Computed values

3C-silicon carbide (No. 216), H in an interstitial position, charge -1, no free-carrier scattering, 1e20 defects/cm³ | PBEsol (partly with r2SCAN force constants) + T-matrix and Boltzmann transport (remark: the same calculation in r2SCAN missed its lab check on dopants that give free carriers; the defect's scattering is probably a little low) | average phonon-defect scattering rate at 2 THz due to force-constant changes only 0.077 ns⁻¹ | average phonon-defect scattering rate at 3 THz due to force-constant changes only 0.43 ns⁻¹ | average phonon-defect scattering rate at 4 THz due to force-constant changes only 1.6 ns⁻¹ | average phonon-defect scattering rate at 6 THz due to force-constant changes only 24 ns⁻¹ | average phonon-defect scattering rate at 8 THz due to force-constant changes only 100 ns⁻¹ | average phonon-defect scattering rate at 12 THz due to force-constant changes only 25 ns⁻¹